With r2SCAN on HSE06 geometries, we obtain for a complex of a Fe atom occupying a Ga lattice site and a Sn atom occupying a Ga lattice site in monoclinic Ga₂O₃ (charge +1, spin 5/2, on the Ga site with 6 O at a mean 2.00 Å and the Ga site with 6 O at a mean 2.00 Å, about C1 symmetry, nucleus: O with 2 Ga at 1.84 Å and 1 Fe at 1.93 Å, 1.93 Å from the atom with the most spin) (remark: in a test radical the isotropic part was over 25% off the all-electron value) a ¹⁷O isotropic hyperfine coupling constant of -18.8 MHz and a ¹⁷O anisotropic HFCC A_aniso (A∥ = A_iso + 2A_aniso) of -1.87 MHz.
Calculations on a Mn atom occupying a Hf lattice site in HfZrO₄ in Pc (polar orthorhombic phase, Hf and Zr in alternate (001) planes, charge 0, spin 3/2, about C1 symmetry, nucleus: O with 1 Mn at 1.85 Å and 2 Zr at 2.06 to 2.23 Å, 1.85 Å from the atom with the most spin) with r2SCAN on HSE06 geometries (remark: in a test radical the isotropic part was over 25% off the all-electron value) yield a ¹⁷O isotropic hyperfine coupling constant of -2.76 MHz and a ¹⁷O anisotropic HFCC A_aniso (A∥ = A_iso + 2A_aniso) of 4.09 MHz.
Calculations on F on O's site next to N on O's site in monoclinic ZrO2 in P21/c (charge -1, spin 1/2, on the O site with 4 Zr at a mean 2.21 Å and the O site with 3 Zr at a mean 2.09 Å, about C1 symmetry, nucleus: O with 4 Zr at 2.14 to 2.27 Å, 3.87 Å from the atom with the most spin) with r2SCAN on HSE06 geometries (remark: in a test radical the isotropic part was over 25% off the all-electron value) yield a ¹⁷O isotropic hyperfine coupling constant of -3.20 MHz and a ¹⁷O anisotropic HFCC A_aniso (A∥ = A_iso + 2A_aniso) of -3.28 MHz.
With PBEsol on HSE06 geometries, we obtain for a Ti atom occupying an Y lattice site in cubic Y₂O₃ (charge +2, spin 1/2, on the Y site with 6 O at a mean 2.28 Å, about C1 symmetry, nucleus: O with 1 Ti at 1.90 Å and 3 Y at 2.40 to 2.54 Å, 2.83 Å from the atom with the most spin) a ¹⁷O isotropic hyperfine coupling constant of -5.20 MHz, a ¹⁷O anisotropic HFCC A_aniso (A∥ = A_iso + 2A_aniso) of -11.2 MHz, a quadrupolar coupling constant χ of oxygen-17 of -1.36 MHz and a net spin within the atom's Voronoi cell of 0.073 electrons.